Calculated properties

We ran r2SCAN on Co2FeGa (Fm-3m) and found that its reflectance difference between polarizations at 555 nm is 0 points.
When TiPd3 (P63/mmc) is calculated with PBEsol, the bulk elastic modulus is 206 GPa.
When CsK2P (P-3m1) is calculated with HSE06, the theoretical VBM–CBM gap is 0.9 eV.
When GeSbSe2F (C2/m) is calculated with HSE06+D3, the theoretical E_g (direct) is 1.29 eV, the theoretical electronic band gap E_g with SOC included is 1.23 eV, the density ρ is 5.71 g/cm^3 and the signed distance to the hull of all other phases (positive above) is 91 meV atom⁻¹.
We ran HSE06 with spin-orbit coupling where it matters, at 300 K on indium phosphide and found that its m*_DOS,e (HSE06) is 0.09 m_0.
When Cs2Ni(O2)2 (Immm) is calculated with r2SCAN+U, the magnetization M is 0.0 Bohr magnetons per atom.
We ran r2SCAN on ordered Sn0.5Ge0.5S (R3m) and found that its bulk elastic modulus is 17 GPa.
We ran PBEsol on the (001) surface of YZrRh (Pnma) and found that its surface energy σ is 1.5 J/m2.
We ran optB86b-vdW on F4Nb3O14Rb2W3 (Pmm2) and found that its volume is 15 Å³/atom.
When Sc4NbOs4Rh (P4/m) is calculated with r2SCAN, the hyperbolic bandwidth is 0.00 eV, the CIE 1976 a,b chroma is 3, the color coordinate L* is 76, the a* (redness/greenness) is 2, the b* (yellowness/blueness) is -3 and the lowest principal plasma energy is 5.26 eV.
We ran r2SCAN on the (112) surface of CoNi5Si2 (P4/mmm) and found that its surface energy σ is 2.1 J/m2.
We ran Slack's formula on r2SCAN's elastic constants on hafnia (Pbca) and found that its κ_L (Slack, 300 K) is 7.0 W/(m·K). As measured, HfO2 (phase not stated) has a thermal conductivity of 1.7 W/(m K) (typical insulator ceramic).
We ran r2SCAN on Al4BeS7 (C2) and found that its shear modulus is 33 GPa and its elastic modulus is 82 GPa.
When a (141)-oriented surface of InSeSn2Te2 (Imm2) is calculated with r2SCAN, the surface energy σ is 0.2 J/m2.
We ran r2SCAN+rVV10 on molybdenite (molybdenum disulphide) (P63/mmc) and found that its shear modulus is 39 GPa and its elastic modulus is 96 GPa. Measurements on it find a Young's modulus of 200 GPa (bulk, approximate).
We ran r2SCAN+rVV10 on α-V2O5 (Pmmn) and found that its heat of formation is -2.5 eV atom⁻¹. Experiment gives it a formation enthalpy of -1552 kJ/mol (298 K).
We ran r2SCAN+U+rVV10 on FeSb2O(O3)F11 (P1) and found that its heat of formation is -1.9 eV atom⁻¹.
When Be2CoCuO4 (P-3m1) is calculated with r2SCAN+U, the density ρ is 5.11 g/cm^3 and the signed distance to the hull of all other phases (positive above) is 18 meV atom⁻¹.
We ran r2SCAN on P5V3 (Cm) and found that its volume is 13 Å³/atom.
We ran r2SCAN on B2Ge2O7 (C2/m) and found that its magnetization M is 0.0 Bohr magnetons per atom.
We ran r2SCAN on CsRbMgGeTe4 (C2) and found that its electronic part of the relative permittivity at the r²SCAN level is 5.19.
We ran r2SCAN+rVV10 on a (11-20)-oriented surface of GaInSSe (P63mc) and found that its surface energy σ is 0.8 J/m2.
We ran r2SCAN+U on Ag3In2O12V3 (Ia-3d) (temperature: 300) and found that its lattice thermal conductivity along the most conductive direction at room temperature (BTE, r2SCAN+U) is 1.10 W/(m·K), its average κ_L at room temperature without isotope scattering (r2SCAN+U, phonon BTE) is 1.13 W/(m·K), its 4-phonon to total scattering rate ratio τ_4ph⁻¹/τ_tot⁻¹ for heat-carrying modes (phonon BTE, r2SCAN+U, 300 K) is 14.1 %, its phonon mean free path at 50% cumulative lattice thermal conductivity at room temperature (BTE, r2SCAN+U) is 5.0 nm, its a-axis lattice thermal conductivity κ_lat at room temperature (r2SCAN+U, phonon BTE) is 1.10 W/(m·K) and its b-axis lattice thermal conductivity κ_l at room temperature from Boltzmann transport theory at the r²SCAN+U level is 1.10 W/(m·K).
We ran r2SCAN+U on the (11-20) surface of Mg2Mo3O8 (P63mc) and found that its surface energy σ is 1.5 J/m2.
When MoNiP2 (P63/mmc) is calculated with r2SCAN, the heat of formation is -0.6 eV atom⁻¹.
When AsGe2In (R3m) (temperature: 300) is calculated with Boltzmann equation in PET-MAD, on a structure that the potential relaxed and DFT didn't, the proportion of lattice thermal conductivity due to interband phonon tunnelling at room temperature (Boltzmann transport, machine-learned interatomic potential) is 0.38 %, the relative weight of the four-phonon channel in the scattering of phonons that carry heat, from MLIP-based Boltzmann transport at room temperature is 12.0 %, the phonon mean-free-path at a normalised accumulated thermal conductivity of 0.5 at room temperature (Peierls–Boltzmann equation, ML interatomic potential) is 197.0 nm, the 300 K lattice thermal conductivity (LTC) along a from the Peierls–Boltzmann equation using a machine-learned potential is 20.26 W/(m·K), the κ_L along b at room temperature (BTE, MLIP) is 20.26 W/(m·K) and the κ_L along c at room temperature (MLIP-BTE) is 19.23 W/(m·K).
We ran r2SCAN on CaSnO3 (Pnma) and found that its density ρ is 5.55 g/cm^3, its signed distance to the hull of all other phases (positive above) is -24 meV atom⁻¹ and its cohesive energy is 5.27 eV atom⁻¹. Measurements on it find a density of 5.572 g/cm³ (perovskite type, X-ray cell volume).
When CaTe2Tl2 (R-3m) is calculated with r2SCANh, the magnetization M is 0.0 Bohr magnetons per atom.
We ran r2SCAN on Cd2Cs2HgSTe3 (C2) (no spin) and found that its volume is 38 Å³/atom.
When B2 calcium telluride is calculated with r2SCAN+rVV10, the density ρ is 4.70 g/cm^3, the signed distance to the hull of all other phases (positive above) is 348 meV atom⁻¹ and the cohesive energy is 3.94 eV atom⁻¹. When CaTe (B1, Fm-3m) is measured, the density is 4.33 g/cm³. When CaTe (Fm-3m) is measured, the cohesive energy is 662 kJ/mol (heats of formation).
We ran HSEsol on AgAs3Si2 (Cmc21) (remark: without LO-TO splitting) and found that its highest optical phonon frequency at Γ is 423 cm-1.
When Cu2K2SSe (P-6m2) is calculated with r2SCAN+rVV10 with independent particles and HSE06's gap, at long wavelengths, the Δn(ω→0) in the IPA is 0.463 and the long-wavelength refractive index (IPA) is 2.34.